First-principles data

uncovered TiN(100) vs. amorphous Si₃N₄ functionalized with NH₂ at 4.3/nm² and NH at 4.3/nm², initial uptake of bis(ethylcyclopentadienyl)ruthenium after the inhibitor butanethiol (100 Pa; a full layer wherever it stays), p_precursor = 10 Pa
functional: transition-state theory on r2SCAN+rVV10 (no better than guessing on published processes)
remark: this method missed its lab check on sticking probabilities; first steps on ideal surfaces, not a film's selectivity; one patch of a glass that a learned potential made; the slab has a lower form; this approach missed its lab check on selectivity; uptake on Si3N4 is rough; uptake on TiN(100) is rough
log₁₀(r(TiN(100))/r(Si₃N₄)), T = 150 °C: -24.7
log₁₀(r(TiN(100))/r(Si₃N₄)), T = 250 °C: -19.9
log₁₀(r(TiN(100))/r(Si₃N₄)), T = 350 °C: -16.6